DFT results

DFT (r2SCAN) gives zabuyelite (Li2CO3) a conduction-band effective mass of 1.90 m_e.